| crystal | space group | case | functional | remark | result |
|---|---|---|---|---|---|
| Ag2BaP2 | I4/mmm | lattice fixed to that of BaCu2P2 | PBEsol | - | electronic density of states near the Fermi level (within about 0.2 eV) 0.455 states/eV per atom; Drude ħω_p (rms average over x, y and z) 4.387 eV; bare in-plane plasma frequency ω_p,ab 4.239 eV; Drude ħω_p (c-axis component) 4.668 eV; ρ_0λ averaged over transport directions 14.20 10⁻¹⁶ Ω m²; basal-plane ρλ 15.35 10⁻¹⁶ Ω m² |
| ordered Bi2S1.5Se0.5Te | R3m | - | rVV10 | - | min. optical phonon freq. at Γ (imag. as negative) 17.89 cm^-1 |
| potassium tellurate | I4/mmm | - | HISS | - | calculated lowest direct bandgap 4.802 eV |
| NaBe4As3 | R-3m | - | r2SCAN | - | ΔE_f -0.31 eV per atom |
| AuBaF6K | C2 | - | SevenNet-0 (machine-learned potential) | - | atomic volume 20.6 Å^3/atom |
| ordered HgSe0.5S0.5 | P-4m2 | - | LDA | - | HgSe–HgS mixing energy (F-43m endmembers as reference) 4.903 meV atom⁻¹ |
| CoPd3 | P4/mmm | -1% biaxial strain in the (001) plane | PBEsol | doubtful | Fermi velocity averaged over the Fermi surface 3.678 10⁵ m/s |
| AuCuY10 | I4/mmm | lattice fixed to that of La10CuAu | PBEsol | without LO-TO splitting | highest Γ-point phonon frequency 142 cm^-1 |
| ordered Cs2CaMg0.5Zn0.5As2 | I-42m | - | HISS | doubtful | hole conductivity effective mass (directional harmonic mean) 2.124 m0 |
| AgCCo3 | Pm-3m | - | HSE06 | doubtful; without LO-TO splitting | highest Γ-point phonon frequency 664 cm^-1 |
| SnY | P21/m | - | PBEsol | - | atomic volume 26.6 Å^3/atom |
| NbCo3Al2 | P4/mmm | at 20 GPa | HSEsol | - | calculated band gap 0.00 eV |